DFT results

HfTa3O8 in Pmmm, no. 47; DFT (LDA) (remark: doubtful: it includes the strain energy of another functional's geometry); formation energy per atom: -3.34 eV per atom
Al4P2NAs in Pm, no. 6; TPSS (remark: doubtful: it includes the strain energy of another functional's geometry); formation energy per atom: -0.57 eV per atom
Zn2SnGeO6 in R3, no. 146; SevenNet-0 (machine-learned potential); formation energy per atom: -1.56 eV per atom
In4Ga4As3P5 in Amm2, no. 38; revTPSS (remark: doubtful: it includes the strain energy of another functional's geometry); formation energy per atom: -0.23 eV per atom
In2ScAlO6 in R3, no. 146; MACE-MPA-0 (machine-learned potential); formation energy per atom: -2.52 eV per atom
TiNbGe2Si2 in C2, no. 5; DFT-PBE (remark: doubtful: it includes the strain energy of another functional's geometry); formation energy per atom: -0.44 eV per atom
Pt6NiPdSi8 in Cm, no. 8; PET-OMat-S (machine-learned potential); formation energy per atom: -0.62 eV per atom
SnSi6Ge7 in C2, no. 5; PET-OMat-S (machine-learned potential); formation energy per atom: 0.04 eV per atom